First-principles data

Si2N• center near the Si2N2O/Si(001) interface, z = 4.6 Å into amorphous Si2N2O, with z = 0 at interface 1
functional: HISS
remark: one site in one model; one charge is only metastable; the same calculation in HSE06 missed its lab check
thermodynamic charge-state transition energy (0/-1) from the top of the silicon valence band: -0.06 eV

V_O near an interface of HfO2/SiO2/Si(110), interface 2: first SiO2/HfO2 interface, depth in amorphous HfO2: 1.5 Å, nearest neighbors of site: 3 Hf
functional: TASK
remark: one site in one model; a lower structure may be missing; the same calculation in HSE06 missed its lab check
thermodynamic charge-state transition energy (+2/+1) from the top of the silicon valence band: 0.06 eV

H interstitial close to the Si(001)/Al2O3 interface, 6.4 Å into the amorphous Al2O3 from interface 2, the lower (001) face of Si against Al2O3, bonded to 1 O at charge +1, bonded to 2 Al at charge -1
functional: HISS
remark: one site in one model; the same calculation in HSE06 missed its lab check
thermodynamic charge-state transition energy (+1/-1) from the top of the silicon valence band: 1.14 eV

near-interface Si dangling-bond defect in HfO2/Si(001) (three Si neighbors) after substitution of B for the undercoordinated atom, at a depth of 0.6 Å in Si, measured from interface 1 between its upper (001) face and HfO2
functional: DFT-r2SCAN
remark: one site in one model; one charge is only metastable; the same calculation in HSE06 missed its lab check
thermodynamic charge-state transition energy (-1/-2) from the top of the silicon valence band: 1.28 eV

interstitial H near the interface of Si3N4 on Si(001), 1.5 Å into the amorphous Si3N4 from interface 1, bonded to 1 N at charge +1, bonded to 1 Si at charge -1
functional: DFT-HSE06
remark: one site in one model; this method missed its lab check
thermodynamic charge-state transition energy (+1/-1) from the top of the silicon valence band: 1.03 eV
trap depth below the Si conduction band, +1/-1 transition: 0.09 eV
(+1/-1) charge transition level above the VBM of amorphous Si3N4: 2.51 eV
thermodynamic transition level (+1/-1), energy below the conduction band minimum of amorphous Si3N4: 1.93 eV

Si dangling bond (backed by three O) near the interface of SiO2 on Si(001) under 1.5% biaxial tension, z = 3.6 Å into amorphous SiO2, with z = 0 at interface 2
functional: DFT-HSE06
remark: one site in one model; one charge is only metastable; this method missed its lab check
thermodynamic charge-state transition energy (+1/0) from the top of the silicon valence band: -0.01 eV
trap depth below the Si conduction band, +1/0 transition: 0.89 eV
(+1/0) charge transition level above the VBM of amorphous SiO2: 4.03 eV
thermodynamic transition level (+1/0), energy below the conduction band minimum of amorphous SiO2: 3.44 eV
thermodynamic charge-state transition energy (0/-1) from the top of the silicon valence band: 1.74 eV
trap depth below the Si conduction band, 0/-1 transition: -0.87 eV

H interstitial close to the Si(001)/Si4O5N2 interface, 0.1 Å from interface 1 into the Si, q = +1: bonded to 1 N, q = -1: bonded to 1 Si
functional: DFT-r2SCAN
remark: one site in one model; a metastable level in HSE06; the same calculation in HSE06 missed its lab check
thermodynamic charge-state transition energy (0/-1) from the top of the silicon valence band: 0.36 eV

interstitial hydrogen near the interfaces of a Hf0.5Zr0.5O2/SiO2 bilayer dielectric on Si(001), d = 1.0 Å into Si from interface 1, upper SiO2/Si(001) face, 2-fold Si coordination for q = +1, 1-fold for q = -1
functional: TASK
remark: one site in one model; a metastable level in HSE06; a lower state of another sort isn't counted; the same calculation in HSE06 missed its lab check
thermodynamic charge-state transition energy (+1/0) from the top of the silicon valence band: 0.94 eV

V_O near an interface of ZrO2/SiO2/Si(001), site bound to 2 Si in amorphous SiO2, 2.2 Å from interface 1, where SiO2 meets the upper (001) face of silicon
functional: TASK
remark: one site in one model; one charge is only metastable; not converged with the cell's size; the same calculation in HSE06 missed its lab check
thermodynamic charge-state transition energy (+2/+1) from the top of the silicon valence band: -1.34 eV
thermodynamic charge-state transition energy (+2/0) from the top of the silicon valence band: -1.01 eV
thermodynamic charge-state transition energy (+1/0) from the top of the silicon valence band: -0.68 eV

V_Ge near the interface of Si0.75Ge0.25 grown pseudomorphically on Si(001), at a depth of 3.4 Å in the Si0.75Ge0.25 from interface 1, with 2 Ge + 2 Si as nearest neighbors
functional: DFT-HSE06
remark: one site in one model; includes a wider rearrangement of the stack; this method missed its lab check
thermodynamic charge-state transition energy (-1/-2) from the top of the silicon valence band: 0.92 eV
trap depth below the Si conduction band, -1/-2 transition: 0.21 eV